Ti8C3N4 (C2/m) by r2SCAN => formation energy from the elements -1.5 eV atom⁻¹